Computed values

r2SCAN run on Pt2CuIn [I4/mmm] finished: incompressibility = 191 GPa
r2SCAN+rVV10 run on Fe₂ScSbS₅ [P2₁, monoclinic] finished: calculated density = 3.99 g/cm^3, energy relative to the most stable decomposition products = 239 meV atom⁻¹, cohesive energy = 4.30 eV per atom
r2SCAN run on Fe₄CoAl₅ [P4/m, tetragonal], (211) slab finished: work function φ = 4.56 eV
r2SCAN+rVV10 run on GeSb₂Se₆ [P1, triclinic] finished: calculated density = 5.37 g/cm^3, energy relative to the most stable decomposition products = 39 meV atom⁻¹, cohesive energy = 3.10 eV per atom
r2SCAN+rVV10 run on AuSnF3 [P3] finished: heat of formation = -2.04 eV per atom
r2SCAN+rVV10 run on Sn₃Se₅ [P2₁/m, monoclinic] finished: heat of formation = -0.42 eV per atom
r2SCAN run on Sr₅GeAs₂ [Cmcm, orthorhombic] finished: heat of formation = -1.06 eV per atom
r2SCAN run on Y₄CoSi₂ [Cm, monoclinic] finished: heat of formation = -0.56 eV per atom
r2SCAN+rVV10 run on Ba₄As₂Te [Pnma, orthorhombic] finished: net spin moment = 0.00 Bohr magnetons per atom
PBEsol+DMFT at 600 K, paramagnetic run on YTi15O24 [R-3], double counting: following, bands: pbesol, kelvin: 600 finished: DMFT band gap in the paramagnetic phase = 0.3 eV, largest screened local moment along one axis from paramagnetic DMFT = 0.95 μB, largest single-axis instantaneous local moment from dynamical mean-field theory = 1.33 μB
r2SCAN run on Mn4Ga5Al4Si2 [P-1] finished: net spin moment = 0.00 Bohr magnetons per atom
r2SCAN+rVV10 run on CsKAg4Te2Se [C2/m] finished: calculated density = 6.04 g/cm^3, energy relative to the most stable decomposition products = 20 meV atom⁻¹, cohesive energy = 3.02 eV per atom
PBEsol run on BaCuTiTe₃ [Cmcm, orthorhombic], (130) slab finished: surface energy per unit area = 0.37 J/m^2
r2SCAN run on SrMg₅Ge₃ [Cmcm, orthorhombic] finished: calculated density = 3.42 g/cm^3, energy relative to the most stable decomposition products = 65 meV atom⁻¹, cohesive energy = 2.83 eV per atom, DOS at EF = 0.03 per eV per atom
r2SCAN run on CeV₃O₉ [P-1, triclinic] finished: calculated density = 4.33 g/cm^3, energy relative to the most stable decomposition products = 53 meV atom⁻¹, cohesive energy = 6.13 eV per atom
HSE06+D3 run on Re(NH₃)₂O(OH)₂·2H₂O [P-1, triclinic] (remark: the magnetic order is undecided) finished: max. atomic moment = 1.22 μB, μ_0M_s = 0.07 T, FM stabilisation energy against the most favourable competing order = 0.0 meV per magnetic atom
r2SCAN+rVV10 run on Ca₂SnS₄ [P2/m, monoclinic] finished: calculated density = 3.45 g/cm^3, energy relative to the most stable decomposition products = 156 meV atom⁻¹, cohesive energy = 4.37 eV per atom, DOS at EF = 0.06 per eV per atom [lab value: Ca2SnS4 (orthorhombic, Pnma): density 2.9256 g/cm³ (calculated from X-ray cell)]
r2SCAN+rVV10 run on Zn₂TeSe [I-42d, tetragonal] finished: heat of formation = -0.67 eV per atom
r2SCAN run on Ni2In-type MnNiGe finished: calculated density = 7.89 g/cm^3, energy relative to the most stable decomposition products = 39 meV atom⁻¹, cohesive energy = 4.21 eV per atom, DOS at EF = 0.31 per eV per atom
r2SCAN with independent particles and HSE06's gap run on MgZnScAlS₅ [P3m1, trigonal], gap: HSE06, wavelength: 589, thickness: 500 finished: polarization-dependent absorption edge shift = 0.04 eV, optical absorption coefficient α at 589 nm = 0.13 per μm, photovoltaic efficiency limit for an absorber thickness of 500 nm = 6.6 %, high-frequency dielectric constant ε∞ in the independent-particle approximation = 5.52
r2SCAN run on Mo₆AgC [Amm2, orthorhombic] finished: calculated density = 9.83 g/cm^3, energy relative to the most stable decomposition products = 96 meV atom⁻¹, cohesive energy = 5.49 eV per atom, DOS at EF = 0.49 per eV per atom
r2SCAN run on B2 ScPt finished: modulus of rigidity = 43.1 GPa, Young's modulus = 118 GPa
r2SCAN+U run on V₃MoO₆ [Ia-3, cubic] finished: stabilisation energy of non-collinear magnetic order with respect to the lowest-energy collinear order = 0.5 meV per magnetic atom, frozen-geometry noncollinear (NCL) energy gain = 1.6 meV per magnetic atom, energy gain of noncoplanar order over the lowest coplanar or collinear state = 0.0 meV per magnetic atom, energy lowering from the trial's own spin structure to the most stable one found, whether collinear or non-collinear = 1.7 meV per magnetic atom, angle between the nearest non-collinear spins = 143 °, net moment per magnetic atom from an unconstrained noncollinear calculation = 0.00 μB
r2SCAN run on Ag2InAlO4 [Pc] finished: calculated band-gap energy = 0.56 eV